Simulation summary

Li4Np3TiS8 in R-3m / HSE / computed energy gap: 0.65 eV
ZrIrP in P-62m / r²SCAN / computed energy gap: 0.00 eV
Li6Sn2O7 in P-1 / HSE / computed energy gap: 4.64 eV
Cu3TiTe2S2 in Cmm2 / r²SCAN / computed energy gap: 0.00 eV
SrYF5 in C2/c / HSE / computed energy gap: 9.49 eV
Rb2AgBaCl5 in Cmc2_1 / HSE / computed energy gap: 4.57 eV
C16H8Cl2CuN2O4 in P2_1 / r2SCAN+rVV10 / computed energy gap: 1.36 eV
Co3Pt in C2/m / r²SCAN / computed energy gap: 0.00 eV
Y2Al3 in Fdd2 / r²SCAN / computed energy gap: 0.00 eV
Fe4AlGe in C2/m / r²SCAN / computed energy gap: 0.00 eV
Fr3AlH6 in Fm-3m / HSE / computed energy gap: 3.04 eV
BaHf15O31 in P1 / HSE / computed energy gap: 5.61 eV
NaLiPbBr4 in Imma / HSE / computed energy gap: 4.02 eV
Zn4Al in I4/m / r²SCAN / computed energy gap: 0.00 eV
LiBiO3 in Pccn / HSE / computed energy gap: 1.60 eV [observed: band gap = 1.63 eV]
NiRh12Ir3 in P4/mmm / r²SCAN / computed energy gap: 0.00 eV
Sr6As2NS in P2_1/c / HSE / computed energy gap: 0.00 eV
tungstenite (WS2) in P6_3/mmc / GW (G0W0@r2SCAN) / computed energy gap: 1.65 eV [observed: band gap = 1.4 eV (indirect, bulk)]
Pb2Bi2Te5 in P-3m1 / HSE / computed energy gap: 0.00 eV
Tb4SiBr6 in Pbam / HSE (remark: 4f levels left out) / computed energy gap: 0.00 eV
Pb4CdTe5 in I4/mmm / r2SCAN+rVV10 / computed energy gap: 0.46 eV
BaSbBr in P2_1/m / HSE / computed energy gap: 0.00 eV
Na3Ca2PuO6 in C2/m / r²SCAN / computed energy gap: 1.39 eV
Na2CeMnS4 in Imma / HSE / computed energy gap: 1.37 eV